the gas-phase reaction ZrCl3(OEt) → ZrCl2(OEt) + Cl
functional: ωB97M(2)//PBE0-D3(BJ)
remark: not checked against measurements
bond dissociation enthalpy at 298 K: 484.1 kJ/mol